DFT results

* TiZrInN [P63/mmc], substitutionally disordered alloy: r2SCAN enthalpy of formation -1.2 eV per atom
* C16H12MnN2O4 [P-1]: r2SCAN+rVV10 enthalpy of formation -0.3 eV per atom
* YMn2SiN [Cmcm]: r2SCAN enthalpy of formation -0.9 eV per atom
* AgMo6Te6 [C2/m]: r2SCAN+rVV10 enthalpy of formation -0.2 eV per atom
* chromium diphosphide [C2/m]: r2SCAN enthalpy of formation -0.4 eV per atom
* CrSeS [P-3m1]: r2SCAN+rVV10 enthalpy of formation -0.6 eV per atom
* MnP-type tungsten phosphide: r2SCAN enthalpy of formation -0.4 eV per atom
* tetragonal copper chromite [I41/amd]: r2SCAN enthalpy of formation -2.0 eV per atom [expt.: formation enthalpy -1293.3 kJ/mol (tetragonal, 298 K)]
* Ag0.733Cu0.267GaO2 [R-3m], random alloy: r2SCAN enthalpy of formation -1.4 eV per atom
* Sc2ZrN2 [Immm]: r2SCAN enthalpy of formation -1.7 eV per atom
* Ca2RhIn intermetallic [Cm]: r2SCAN+rVV10 enthalpy of formation -0.4 eV per atom
* (LuxIn1−x)2Si2O7 (x = 0.9) [C2/m], substitutionally disordered alloy: r2SCAN enthalpy of formation -3.4 eV per atom